* Hf6AgSb2(10-10) slab [P-62m], 6.7 Å thin film: r2SCAN density of states within about 0.2 eV of the Fermi energy 1.213 states/eV per atom
* MgSO4(1 1 0) slab [I4_1/amd], 11.6 Å thin film: TASK electron affinity χ 0.34 eV
* Ag2TeI4 [I4/m]: PBEsol K0 12 GPa
* Fe5Co3Pd2 [C2/m]: MACE-MPA-0 (machine-learned potential) average volume per atom 12.6 A^3/atom
* La3Pt2In3 [P-62m]: PBEsol elastic stiffness c33 98.56 GPa, elastic stiffness c44 42.89 GPa, polycrystalline Poisson's ratio ν (Hill average) 0.338, polycrystalline longitudinal elastic wave velocity vl 3.491 km/s, S-wave velocity of the polycrystalline material 1.727 km/s, θD^el 196.2 K
* In2B2As3Sb [Cm]: r2SCAN unit cell dimension a 12.94 Å, unit-cell parameter b 3.815 Å, c 7.031 Å, theoretical density 5.790 g/cm³, ⟨dNN⟩ 2.258 Å, angle β between the conventional lattice vectors a and c 99.03 degrees
* La2Cu5Au [Amm2]: r2SCAN S-wave velocity of the polycrystalline material 1.649 km/s, θD^el 205.3 K
* FeAl3Si2 [I4cm]: r2SCAN density of states within about 0.4 eV of the Fermi energy 0.225 states/eV per atom
* ScIrCoIn [F-43m], neutral indium-on-scandium antisite (In_Sc), 32 atoms/cell: HISS density of states within about 0.4 eV of the Fermi energy 0.248 states/eV per atom
* Pt5B2 [P-1]: HSE06 density of states within about 0.4 eV of the Fermi energy 0.295 states/eV per atom
* Co5Si(1 1 0) slab [P4/mmm], 7.3 Å thin film: PBEsol magnetic moment per atom 1.11 Bohr magnetons per atom
* YSiTe3 [P-31m]: v2-sregTM conduction-band effective mass 0.46 mₑ
* LiMgCl2Br [P2_1/m]: mBEEF calculated band-gap energy 6.10 eV
* ordered Hf0.5Ti0.5In0.5Al0.5 [P4mm], neutral aluminum vacancy (V_Al), 32 atoms/cell: HSE06 density of states within about 0.4 eV of the Fermi energy 0.596 states/eV per atom
* AlIn2As3 [Cmc2_1]: LDA orientationally averaged effective hole mass (harmonic average) 0.070 mₑ
* Ca3Ag2Al7 [R-3m], cadmium atom occupying a silver lattice site (Cd_Ag), substituted fraction x = 1/8: r²SCAN-L density of states within about 0.4 eV of the Fermi energy 0.380 states/eV per atom
* HfPdSi [Pnma]: r²SCAN+D3(BJ)-ATM calculated E_gap (HOMO-LUMO) 0.000 eV
* ordered ZrTa0.5Nb0.5Te4 [P-3m1], neutral niobium-on-zirconium antisite (Nb_Zr), 36 atoms/cell: rVV10 density of states within about 0.4 eV of the Fermi energy 0.577 states/eV per atom
* Al2Ga4Te3S3 [Cm]: r²SCAN+D3(BJ) conduction-band effective mass 0.31 mₑ
* TiW6(11-20) slab [R-3], 17.6 Å thin film: MS-PBEl density of states within about 0.2 eV of the Fermi energy 0.647 states/eV per atom
* CaYAgAl [F-43m], (110) surface, 12.8 Å film: HSE06 calculated band-gap energy 0.00 eV
* AlB2P3 [P3m1], germanium atom occupying a phosphorus lattice site (Ge_P) (site 4 of 6), substituted fraction x = 1/18: SevenNet-0 (machine-learned potential) substitution energy 1.23 eV
* Y8SbAs3Te4 [R-3m], neutral tellurium vacancy (V_Te) (site 1 of 2), 32 atoms/cell: LDA density of states within about 0.4 eV of the Fermi energy 0.414 states/eV per atom
* tetragonal perovskite SrHfO3: WC calculated max. energy gap near EF 3.992 eV, calculated E_gap (HOMO-LUMO) 3.992 eV; vs observed: SrHfO3 (cubic perovskite, Pm-3m): band gap 6.1 eV
* VSe2, iodine atom occupying a selenium lattice site (I_Se) in a sheet, with 7.14% iodine: HLE16 (remark: doubtful) electron work function 6.72 eV
* TaWMo2C4 [P3m1], neutral carbon vacancy (V_C) (next to 6 Mo), 32-atom supercell, referenced to the pure elements: PET-OMat-S (machine-learned potential) ΔEf 2.33 eV
* W2SnS4Se2, neutral tin-on-selenium antisite (Sn_Se) (8-fold site) in a sheet, 27 atoms/cell: PBEsol thickness t measured between outermost atomic centres 4.045 Å, average outward displacement of the defect's nearest neighbors -0.056 Å, maximum atomic displacement in the host lattice 0.616 Å
* Sr2MgSn(1 1 0) slab [Fm-3m], 14.2 Å thin film: LDA (remark: doubtful: it includes the strain energy of another functional's geometry) surface formation energy 0.63 J/m²
* Pd8Zn2P [P4/mmm], neutral zinc vacancy (V_Zn), 44 atoms/cell: PBEsol density of states within about 0.4 eV of the Fermi energy 0.728 states/eV per atom
* Zr2NiCu(0 0 1) slab [P2_1/m], 5.9 Å thin film: LDA (remark: doubtful: it includes the strain energy of another functional's geometry) surface formation energy 2.34 J/m²
* Nb2CN [P-6m2]: PBEsol+D3(BJ)-ATM density of states within about 0.4 eV of the Fermi energy 0.382 states/eV per atom
* bcc Na: r2SCAN polycrystalline Poisson's ratio ν (Hill average) 0.341; vs observed: Poisson's ratio 0.34